Calculated properties

[a collision-limit estimate on r2SCAN-D4//PBE0-D3(BJ)] gas-phase reaction [ZnHMe]2 → 2 ZnHMe (remark: not checked against measurements): log10 of an upper bound on the high-pressure rate constant in s⁻¹ (200 °C) = 11.1, log10 of an upper bound on the high-pressure rate constant in s⁻¹ (300 °C) = 12.1, log10 of an upper bound on the high-pressure rate constant in s⁻¹ (400 °C) = 12.7